{"compound": "gas-phase reaction VCl3(SMe) → VCl3 + SMe", "method": "r2SCAN-D4//PBE0-D3(BJ)", "remark": "not checked against measurements", "bond dissociation enthalpy, ΔH_298 [kJ mol⁻¹]": 252.6}
{"compound": "amorphous InGaZnO4 (cooled at 3 K/ps)", "system": "Zn atom (bonded to 4 O; 2.37 Å from the defect) at interstitial H (charge +1; as a hydroxyl; nearest metals Zn at 2.4 Å, Zn at 2.4 Å, In at 2.6 Å, Zn at 2.7 Å and In at 2.9 Å)", "method": "HSE06 on r2SCAN geometries", "remark": "such values missed their lab check; a learned potential made the glass", "⁶⁷Zn quadrupolar coupling constant C_Q [MHz]": -12.9}
{"compound": "L12 Al3Sc", "system": "Pd dopant on an Al site", "method": "DFT-r2SCAN", "remark": "not checked against measurements", "V_rel [Å^3]": -1.2, "min. slope of formation energy vs. (001) in-plane biaxial tensile strain across orientational variants of the defect [meV/%]": -11, "(dE_f/dε_∥)_max over orientations, (001) biaxial strain, tension positive [meV/%]": 22, "dE_f/dε for uniaxial stress ∥ [100] (ε > 0 in tension, min. over orientations) [meV/%]": -5, "strain derivative of the defect formation energy for uniaxial stress along [100] (tensile strain positive), maximum over defect orientations [meV/%]": 23}
{"compound": "NH2/NH-terminated a-Si3N4 (4.3 NH2 nm⁻², 4.3 NH nm⁻²)", "system": "C atom (bonded to 3 H and C; one of 3 alike) of intact adsorbed GaEt3, at a coverage of 0.86/nm²", "method": "HSE06 ΔSCF on r2SCAN+rVV10 geometries", "remark": "its lab check passed, but had no case like this; one small patch, and a learned potential made the glass; the surface is metastable, as it has a lower form", "C 1s BE (vs. E_vac of the adsorbate-free surface, one-point calibration to experiment) [eV]": 288.65}